First-principles data

[r2SCAN] ordered GaAl0.75In0.25O3 (R3, No. 146) (remark: doubtful: it includes the strain energy of another functional's geometry): energy of mixing from GaAlO3 and GaInO3 in the R-3 structure = 34.67 meV/atom